DFT results

r2SCAN+U gives manganese titanium oxide (Mn2TiO6) (P-31m) an ideal strength τ_max for (001)[100] shear of 29.66 GPa and a γ at τ_max of 30 %.